DFT results

According to r2SCAN, NaTaWN4 (C2221) has a V/N of 17.8 Å3/atom.